When In4BN2As3 [Cm] is calculated with GGA-PBEsol, the volume is 19.8 Å³/atom.
When calcium at the niobium position (Ca_{Nb}) in C15 NbCo2 [Fd-3m] (1 out of 8) is calculated with HSE06, the density of states within about 0.4 eV of the Fermi level is 0.867 states/eV per atom.
When Mn2Fe3Ni5 [P2/m] is calculated with SOGGA11, the spin polarisation near the Fermi level is 7.51 % and the largest spin moment on one atom is 2.372 μB.
We ran LDA on bismuth at the tellurium position (Bi_{Te}) (site 2 of 4) in HfTiSe2Te2 [P3m1] (1 out of 12) and found that its density of states within about 0.4 eV of the Fermi level is 0.442 states/eV per atom.
When Y8Bi2TeS5 [Immm] is calculated with WC (remark: doubtful: it includes the strain energy of another functional's geometry), the formation energy is -1.67 eV/atom.
When a neutral Sb-on-Ga antisite (site 4 of 6) in Ga6AlSb7 [Cm] (42-atom cell, from the pure elements) is calculated with LDA (remark: doubtful: it includes the strain energy of another functional's geometry), the formation energy is 1.63 eV.
When a neutral vacancy on the tin sublattice (V_{Sn}) (site 3 of 3) in Ag6Sn5 [C2/c] (44-atom host supercell, Sn-rich regime) is calculated with r2SCAN+D3(BJ)-ATM (remark: doubtful: it includes the strain energy of another functional's geometry), the formation energy is 0.91 eV.
We ran r²SCAN on tantalum at the niobium position (Ta_{Nb}) (site 1 of 5) in Nb14MoRh [P4/mmm] (1 out of 28) and found that its density of states within about 0.4 eV of the Fermi level is 1.015 states/eV per atom.
When a slab model of the (010) surface of Ru2Si (~8 Å thick, outermost Ru replaced by W) is calculated with HSE12, the work function is 4.65 eV.
When Cd2HgS2Se [Cmc21] is calculated with M08-SO, the theoretical band gap is 3.13 eV.
When a neutral S-on-Se antisite in Y2SSeH2 [P-3m1] (54-atom cell, from the pure elements) is calculated with GGA-PBEsol, the formation energy is -0.38 eV.
When a two-dimensional crystal of cadmium iodide (CdI2) [P-3m1] (4L) is calculated with rev-vdW-DF2, the ionization potential is 6.49 eV.